## freestanding (100)-oriented antipolar Pbca Hf₀.₅Zr₀.₅O₂ thin film with a thickness of 6 cation layers, 10.0 x 5.2 x 5.1 Å reference cell for hkl, interleaved Hf and Zr planes, top and bottom surfaces each with 2 HF adsorbed per 27 Å² cell
r²SCAN+rVV10 results
remark: not checked against measurements; sensitive to the arrangement of H
abs. face-to-face vacuum-level offset: 0.00 eV